{"formula": "Sc2AlCrO6", "sg": "R3", "xc": "r2SCAN+U and HSE06", "maximum TSM electromechanical coupling k² [%]": 3.9, "maximum effective transverse piezoelectric stress constant of a clamped thin film [C/m2]": 0.67, "maximum thin-film energy harvesting figure of merit [GPa]": 3.4}
{"formula": "AgBiOSe", "sg": "P4/nmm", "xc": "r²SCAN", "atomic volume [Å³/atom]": 19.1}
{"formula": "zinc(II) oxide (ZnO)", "xc": "r²SCAN", "maximum TSM electromechanical coupling k² [%]": 14.5, "maximum effective transverse piezoelectric stress constant of a clamped thin film [C/m2]": 1.31, "maximum thin-film energy harvesting figure of merit [GPa]": 18.5}
{"formula": "ordered AgInTe0.5Se1.5", "sg": "C2", "xc": "r2SCAN and r2SCAN+rVV10", "maximum polar-mode LO frequency ωLO [cm⁻¹]": 224}
{"formula": "V4S9Br4", "sg": "P4/nmm", "case": "at 300 K", "xc": "r2SCAN+rVV10", "phonon thermal conductivity (κph) [W m-1 K-1]": 1.7, "isotope-pure lattice thermal conductivity (LTC) [W m-1 K-1]": 1.7, "phonon thermal conductivity for a grain size of 100 nm [W m-1 K-1]": 1.2, "lattice component of thermal diffusivity [mm²/s]": 1.1, "volumetric heat capacity at constant volume [MJ/(m³ K)]": 1.48, "heat-capacity-weighted anharmonic phonon linewidth as a percentage of frequency": 1.4}
{"formula": "Pr2Zn6Ge3", "sg": "P-62m", "xc": "r²SCAN", "relative change in cell parameter a (%) for a relative volume change of 1%": 0.31, "Δc/c (%) per 1% ΔV/V": 0.37}
{"formula": "ordered Mg2Ge0.5Si0.5", "sg": "R-3m", "case": "at 600 K", "xc": "r²SCAN", "κ_lat (a axis) [W m-1 K-1]": 3.5, "lattice contribution to the b-axis thermal conductivity [W m-1 K-1]": 3.5, "lattice thermal conductivity along the c axis [W m-1 K-1]": 3.2}
{"formula": "vanadium oxyphosphate (VO(PO4))", "sg": "P4/n", "xc": "r2SCAN+rVV10", "square root of the per-axis mean-square displacement (MSD) of V at 298 K [Å]": 0.073, "square root of the per-axis mean-square displacement (MSD) of P at 298 K [Å]": 0.074, "square root of the per-axis mean-square displacement (MSD) of O at 298 K [Å]": 0.097}